Computed values

tetragonal AuBI4 (P-42c) by r2SCAN+rVV10 => formation energy 0.00 eV per atom
MgIn2S4 (Imma) by r2SCAN => formation energy -1.04 eV per atom
Ac2Hf3O9 (C2/m) by r2SCAN => formation energy -3.76 eV per atom
elpasolite cesium silver bismuth chloride by r2SCAN+rVV10 => formation energy -1.65 eV per atom